{"formula": "AlPdAg₂", "sg": "P2₁", "xc": "r2SCAN meta-GGA", "E_form [eV/atom]": -0.44}
{"formula": "Ti₅NiMg₂N₈", "sg": "C2/m", "xc": "r2SCAN meta-GGA", "magnetization M [μB/atom]": 0.00}
{"formula": "NbGaO₂", "sg": "P1̄", "xc": "r2SCAN meta-GGA", "mass per unit volume [g/cc]": 5.55, "energy relative to competing phases [meV atom⁻¹]": 52, "E_coh per atom [eV/atom]": 5.78, "electronic DOS g(E_F) [per eV per atom]": 0.12}
{"formula": "MnInO₅B", "sg": "Pnna", "xc": "r2SCAN+U", "maximum on-site magnetic moment [μ_B]": 2.58, "magnetization [T]": 0.43, "FM stabilisation energy against the most favourable competing order [meV per magnetic atom]": 1}